When gaseous Co(NH2)2Cl2 is calculated with PW6B95-D3(BJ)//ωB97X-D3(BJ) (remark: a ground state's spin is unsure), the energy of the quartet relative to the sextet is 1.0 kJ/mol and the energy of the doublet relative to the sextet is 27.6 kJ/mol.